Q: What does rev-vdW-DF2 give for the reaction SiH2* → SiH* + H* on Co/Si-terminated CoSi(100) precovered with 12.8 Si per nm² (1.17 nm² cell) (remark: not checked against measurements; the surface itself rearranges; the layer rearranges into a higher form than its reference, and a lower one may exist)?
A: The reaction energy with each species adsorbed separately is 0.26 eV.

Q: What does optB88-vdW//rev-vdW-DF2 give for *H2O → *OH + *H on Ru(10-15) predosed with oxygen to 8.9 atoms nm⁻² (cell cross-section 1.35 nm^2) (remark: not checked against measurements; the layer rearranges into a higher form than its reference, and a lower one may exist; the search may have missed a lower arrangement of the layer)?
A: The reaction energy with each species adsorbed separately is 0.58 eV.

Q: What does optB88-vdW//rev-vdW-DF2 give for the dissociation step *Al(CH2CHCH2)(C2H5)2 → *Al(C2H5)2 + *CH2CHCH2 on the (110) facet of IrAl terminated by both Al and Ir (remark: this method puts whole depositions too far uphill)?
A: The reaction energy with each species adsorbed separately is -0.39 eV.

Task: estimate the RPBE//rev-vdW-DF2 result for the decomposition of surface-bound SiH3OH to surface-bound SiH3 and OH on silicon-terminated tetragonal WSi2(112) (remark: not checked against measurements).
Answer: reaction energy with each species adsorbed separately -1.19 eV

Task: estimate the r2SCAN+rVV10//rev-vdW-DF2 result for the reaction AlH(CH3)Br* → AlHBr* + CH3* on Al-terminated Al3Ti(110) (remark: this method puts whole depositions too far uphill).
Answer: reaction energy with each species adsorbed separately 0.50 eV

Q: What does r2SCAN+rVV10//rev-vdW-DF2 give for BH2* → BH* + H* on Mo(111) (remark: not checked against measurements)?
A: The reaction energy with each species adsorbed separately is 0.10 eV.

Q: What does r2SCAN+rVV10//rev-vdW-DF2 give for the reaction CHNH* → HCN* + H* on Si-terminated Mo5Si3(110) (remark: not checked against measurements)?
A: The reaction energy with each species adsorbed separately is 0.15 eV.

Task: estimate the rev-vdW-DF2//r2SCAN+rVV10 result for the reaction NH2* + Hacac → acac* + NH3 (Hacac = acetylacetone (enol)) on amorphous Si3N4 with 4.3 NH2 and 4.3 NH per nm² (1.16 nm² cell) (remark: not checked against measurements; its edge-sharing tetrahedra may be unusually reactive; one patch of a glass that a learned potential made; the slab has a lower form).
Answer: E(separated products) − E(separated reactants) -0.37 eV

Task: estimate the rev-vdW-DF2//r2SCAN+rVV10 result for the reaction RuCp2 → C10H9Ru* + H* (by C-H scission, on the surface's metal atoms; RuCp2 = bis(cyclopentadienyl)ruthenium) at a full inhibitor layer of acetic acid (bound by AcOH → C2H3O2* + ½ H2; 5.6 per nm²), less one molecule per cell, on bare TiN(100) (1.78 nm² cell) (remark: not checked against measurements; other bonds change too).
Answer: energy of the adsorbed products relative to the separated reactants 0.81 eV

Q: What does rev-vdW-DF2//r2SCAN+rVV10 give for the reaction Ru(tmm)(CO)3 → Ru(tmm)(CO)2* + CO (Ru(tmm)(CO)3 = tricarbonyl(trimethylenemethane)ruthenium) at a full inhibitor layer of butylphosphonic acid (bound by BuPO3H2 + OH* → PC4H10O3* + H2O; 1.4 per nm²) on amorphous WO3 with 4.1 OH per nm² (a model of tungsten's native oxide) (1.46 nm² cell) (remark: not checked against measurements; one patch of a glass that a learned potential made)?
A: The energy of the adsorbed products relative to the separated reactants is 0.82 eV and the E(separated products) − E(separated reactants) is 0.98 eV.

Q: What does optB88-vdW//r2SCAN+rVV10 give for the reaction O-H* + Mo(NtBu)2(NMe2)2 → O-Mo(NtBu)2(NMe2)* + HNMe2 (Mo(NtBu)2(NMe2)2 = bis(tert-butylimido)bis(dimethylamido)molybdenum) at a full inhibitor layer of bis(dimethylamino)dimethylsilane (bound by SiMe2(NMe2)2 + H* → SiC4H12N* + C2H7N; 2.1 per nm²), less one molecule per cell, on amorphous SiO2 with 4.1 OH per nm² (1.45 nm² cell) (remark: not checked against measurements; one patch of a glass that a learned potential made; the reference layer relaxed to a lower form; the slab has a lower form)?
A: The energy of the adsorbed products relative to the separated reactants is -1.62 eV and the E(separated products) − E(separated reactants) is -1.01 eV.

Q: What does RPBE//rev-vdW-DF2 give for SiHBr2_ads → SiBr2_ads + H_ads on silicon-terminated TiSi2(111) with the C54 structure (remark: not checked against measurements)?
A: The reaction energy with each species adsorbed separately is -0.06 eV.